When HfTbNa3O5 in #12 is calculated with DFT-r2SCAN (remark: 4f moments left out), the magnetic moment per atom is 0.00 μB per atom.
When GeWTe3 in #12 is calculated with r²SCAN+rVV10, the ΔH_f is 0.07 eV/atom.
When AuRh5C4 in #166 is calculated with DFT-r2SCAN, the calculated density is 10.43 g/cm³, the formation energy ΔE_cp relative to the most competing phases is 277 meV per atom, the atomisation energy per atom is 5.83 eV/atom and the total density of states (TDOS) at E_F is 0.66 per eV per atom.
We ran DFT-r2SCAN on VTi3Mg4N8 in #166 and found that its calculated density is 4.35 g/cm³, its formation energy ΔE_cp relative to the most competing phases is 23 meV per atom, its atomisation energy per atom is 5.45 eV/atom and its total density of states (TDOS) at E_F is 0.11 per eV per atom.
When InZn3N3 in #10 is calculated with DFT-r2SCAN, the cell volume per atom is 12.9 Å^3/atom.
We ran DFT-r2SCAN on BaCrMoTe4 in P-1 and found that its calculated density is 6.22 g/cm³, its atomisation energy per atom is 3.68 eV/atom and its total density of states (TDOS) at E_F is 0.229 per eV per atom.
We ran r²SCAN+U on InCrMo2O6 in R3 and found that its ΔH_f is -2.01 eV/atom.
When ZnFe3P4O14 in #14 is calculated with r²SCAN+U, the bulk modulus B is 109 GPa.